Simulation summary

Within DFT (PBEsol), YbRh2Ge2 in P4/nmm is found to have a shear modulus of 34 GPa and a Young's modulus of 95 GPa.
LiHgGaF6 in P-31c was studied in r2SCAN+rVV10, where its bulk modulus equals 79 GPa.